First-principles data

LDA gives W2Al2S3O5 (P1) (remark: doubtful: it includes the strain energy of another functional's geometry) a formation energy referenced to the P21/c phases of WAlO4 and WAlS4 of 179.0 meV atom⁻¹.